{"compound": "NiCu", "space_group": "P-6m2", "method": "DFT (PBE)", "remark": "doubtful", "magnetic moment [μB per atom]": 0.00}
{"compound": "In2GaAs3", "space_group": "P3m1", "system": "(11-20) facet, 8.4 Å thick layer", "method": "r2SCAN meta-GGA", "computed smallest direct gap [eV]": 1.311}
{"compound": "InGaAlAs3", "space_group": "Imm2", "system": "(100) facet, 6.2 Å thick layer", "method": "DFT (PBE)", "ionization energy [eV]": 5.00}
{"compound": "alpha-molybdenum diboride", "space_group": "P6/mmm", "system": "(11-20) facet, 4.5 Å thick layer", "method": "r2SCAN meta-GGA", "density of states within about 0.2 eV of the Fermi level [states/eV per atom]": 0.565}
{"compound": "Li2ReCl6", "system": "neutral Re on the Li site in a sheet, 36-atom cell, μi = μi(pure element)", "method": "DFT (PBE)", "formation energy [eV]": 5.72}
{"compound": "VNbC2", "space_group": "P4/mmm", "system": "(110) facet, 4.4 Å thick layer", "method": "DFT (PBEsol)", "remark": "doubtful: it includes the strain energy of another functional's geometry", "surface energy [J/m²]": 1.73}
{"compound": "ordered KAl0.5In0.5Te2", "space_group": "I-42m", "method": "PET-OMAD-S (machine-learned potential)", "shear modulus (Hill average) [GPa]": 12.32, "Young's modulus (Hill average) [GPa]": 30.41, "highest zone-centre vibration of the computed cell [cm⁻¹]": 293.2, "energy of mixing from KInTe2 and KAlTe2 in the I4/mcm structure [meV/atom]": 2.908, "Poisson's ratio (Hill average)": 0.235, "longitudinal speed of sound in a polycrystal [km/s]": 2.747}
{"compound": "InGa2AsP2", "space_group": "Cc", "method": "r2SCAN+rVV10", "energy of mixing from Ga3AsP2 and In3AsP2 in the Cc structure [meV/atom]": 16.33}
{"compound": "Zr2TiSnO8", "space_group": "I-4m2", "method": "SevenNet-0 (machine-learned potential)", "highest zone-centre vibration of the computed cell [cm⁻¹]": 850.4}
{"compound": "Sn2Ge6Se7S", "space_group": "Cm", "method": "DFT-LDA", "electron effective mass [electron masses]": 0.22}
{"compound": "ordered Sn0.5Ge0.5SeS", "space_group": "C2", "method": "GW (G₀W₀@PBE)", "computed band gap [eV]": 2.61}
{"compound": "RbCuBr3", "space_group": "Pbcn", "system": "(010) surface, 18.3 Å film", "method": "r2SCAN meta-GGA", "remark": "not the ground state", "magnetic moment [μB per atom]": 0.20}